Calculations on lone cesium adatom on suspended monolayer 1H-MoSe₂ with a molybdenum monovacancy with HSE06+rVV10 on r2SCAN+rVV10 geometries (remark: not checked against measurements; assumes that the spin changes freely) yield a through-sheet diffusion barrier from where the atom lands of 4.28 eV.